DFT results

Compound; Symmetry; Functional; Bulk modulus K [GPa]
Sn3Ge5Si2O20; P2, No. 3; DFT-r2SCAN; 246
Sc2NiCu; Fm-3m; r²SCAN+rVV10; 109
Er2HfS5 (erbium hafnium sulfide); C2/m, No. 12; r²SCAN+rVV10; 50
TiNb2W2C5; R-3m; DFT-r2SCAN; 334
molybdenum pentoxide (Mo2O5); Cmm2, No. 35; r²SCAN+U; 131
Fr2ZrO3 (francium zirconium oxide); Cmce, No. 64; DFT-PBEsol; 26
Ba2CuMoO6 (barium copper molybdenum oxide); Cmc2_1, No. 36; r²SCAN+U; 100
Sr16Ni13H48 (strontium nickel hydride); Fm-3m, No. 225; DFT-PBEsol; 73
VW2Se2S2; P-1; r²SCAN+rVV10; 110
BaLaY3Si3O13; P-1, No. 2; DFT-r2SCAN; 128
GeWO4; Cmmm, No. 65; r²SCAN+U; 262
InAl4As5 (indium aluminum arsenide); C222_1, No. 20; r²SCAN+rVV10; 74
Ba2MgB2N4; I-42d; DFT-PBEsol; 66
Mg12Se2S21; P3, No. 143; DFT-PBEsol; 62
NiPdO3 (nickel palladium oxide); R-3, No. 148; r²SCAN+U; 200
Sc-Ti-W-In compound Sc2Ti2WIn; P4/mmm, No. 123; DFT-PBEsol; 100